Simulation summary

crystal, space group, system, functional, result, experiment
geikielite (MgTiO3), #148, "P_O, P doping level: 16.7%", PBEsol, total magnetization of the cell 1 μ_B; largest local magnetic moment (spin contribution) 0.396 μ_B, -
NiSi, Pmmn, "(001) surface, 14.0 Å film", LDA, average DOS within approximately ±0.2 eV of the Fermi level 0.407 states/eV per atom, -
trigonal Ta2CN, #156, "neutral V_C, 36 atoms per supercell", PBE, average DOS within approximately ±0.4 eV of the Fermi level 0.498 states/eV per atom, -
alpha-Sn (001), #227, 9.8 Å thick hydrogen-passivated film, PBEsol, VBM depth below vacuum 4.78 eV, -
tetragonal TiV2MoO10, #75, -, PBEsol, calculated largest spacing between adjacent energy levels near the Fermi level 1.193 eV; calculated energy of the lowest unoccupied state relative to the highest occupied state 1.193 eV, -
AuCu3-type LuGa3, -, "neutral Lu_Ga, 32 atoms per supercell", r²SCAN, average outward displacement of the defect's nearest neighbors 0.055 Å; max. displacement of host atoms 0.142 Å, -
InGaPAs, R3m, -, PBE, V/N 25.1 A^3/atom, -
GeBi2Te4, R-3m, "sheet, 1 layer", r2SCAN+rVV10, calculated energy band gap 1.18 eV, bulk GeBi2Te4 (R-3m): band gap = 0.18 eV